{"formula": "CS2", "sg": "Pbcn", "case": "at 1.5 GPa", "xc": "HSE06+D3(BJ)", "computed bandgap energy [eV]": 3.25}
{"formula": "Be2Zn3S3Te2", "sg": "R3m", "case": "+5.4% shear strain between [0001] and [1-100]", "xc": "HSE06 hybrid DFT", "computed bandgap energy [eV]": 1.48}
{"formula": "Pb3CdS4", "sg": "Imma, no. 74", "xc": "HSE06 hybrid DFT", "computed bandgap energy [eV]": 1.32}
{"formula": "ordered PbZn2S0.5Se2.5", "sg": "Cm, no. 8", "case": "lattice parameters set to Cd2Zn4SSe5 values", "xc": "DFT (PBEsol)", "computed bandgap energy [eV]": 0.97}
{"formula": "TiCo2As2", "sg": "P-3m1, no. 164", "case": "under uniaxial strain of +1.5% in the [1-100] direction", "xc": "HSE06 hybrid DFT", "computed bandgap energy [eV]": 0.00}
{"formula": "Bi2SbGaS6", "sg": "R3m, no. 160", "xc": "HSE06+D3(BJ)", "computed bandgap energy [eV]": 1.14}
{"formula": "TlGeP", "sg": "P3m1", "xc": "rSCAN", "computed bandgap energy [eV]": 0.00}
{"formula": "TaNb", "sg": "P4/mmm", "xc": "r2SCAN meta-GGA", "computed bandgap energy [eV]": 0.00}
{"formula": "C6H16Cu2N2O12", "sg": "P-1", "case": "at 1 GPa", "xc": "HSE06+D3(BJ)", "computed bandgap energy [eV]": 0.73}
{"formula": "1T-zirconium ditelluride", "sg": "P-3m1, no. 164", "case": "under uniaxial strain of +2% in the [11-20] direction", "xc": "rev-vdW-DF2", "computed bandgap energy [eV]": 0.00}
{"formula": "ZnIn3AsSe4", "sg": "P1, no. 1", "case": "44% unlike-species pairs, P1 ordering", "xc": "DD-RSH-CAM", "computed bandgap energy [eV]": 1.79}
{"formula": "Cu2SnS2Se", "sg": "Cmc21, no. 36", "xc": "HSE06 hybrid DFT", "computed bandgap energy [eV]": 0.58}
{"formula": "KIrSe2", "sg": "R-3m, no. 166", "xc": "GW (G0W0 from HSE06)", "computed bandgap energy [eV]": 2.02}
{"formula": "Sr3HfTiO7", "sg": "I4mm, no. 107", "case": "under biaxial strain of +2.25% in the (110) plane", "xc": "revTPSS", "computed bandgap energy [eV]": 1.92}
{"formula": "HfTiVTe6", "sg": "P3m1", "xc": "TM", "computed bandgap energy [eV]": 0.00}
{"formula": "HgSnZnSe3", "sg": "P3m1, no. 156", "xc": "DFT (PBEsol)", "computed bandgap energy [eV]": 0.00}